Calculated properties

At the r²SCAN level, monoclinic Be7SiN6 (space group Pc, monoclinic) shows an average volume per atom of 7 Å^3/atom.